Computed values

Crystal	System	Functional	Remark	Result
vacuum-separated ZrO₂ (001) slab containing 6 cation planes and constructed from the tetragonal structure (space group P42/nmc)	indexed using lattice parameters 3.6, 3.6 and 5.2 Å, applied biaxial strain of +1.5%, nothing adsorbed	r2SCAN on r2SCAN+rVV10 geometries	not checked against measurements	bulk energy change from the unstrained monoclinic (P21/c) phase to the parent crystal at the slab's strain 99.9 meV per cation
a free-standing (011) film of 8 cation layers cut from polar orthorhombic (Pca21) Hf0.5Zr0.5O2	polar axis c, Hf and Zr in alternate planes, at -3% biaxial strain, bare, faces named by its polarization as cut	HSE06 on r2SCAN+rVV10 geometries	not checked against measurements	bulk energy change from the unstrained monoclinic (P21/c) phase to the parent crystal at the slab's strain 141.5 meV per cation
unsupported 5-cation-layer (111) slab cleaved from ferroelectric o-HfO₂ (Pca21)	polar c axis, +1.5% in-plane biaxial strain, unpassivated	LDA on r2SCAN+rVV10 geometries	not checked against measurements	bulk energy change from the unstrained monoclinic (P21/c) phase to the parent crystal at the slab's strain 84.3 meV per cation; vacuum level of the positively polarized surface relative to the negatively polarized surface -1.64 eV